First-principles data

Calculations on Y6ScGaN8 (C2/m) (-3% uniaxial strain along [010]) with GGA-PBEsol yield a strain-induced change in total energy of 11.51 meV/atom and a uniaxial stress σ (positive in tension) of -9.293 GPa.

Calculations on tetragonal SrC2 (I4/mmm) (+3% uniaxial strain along [110], other dimensions held) with PET-OMAD-S (machine-learned potential) yield a strain-induced change in total energy of 4.720 meV/atom and a uniaxial stress σ (positive in tension) of 2.542 GPa.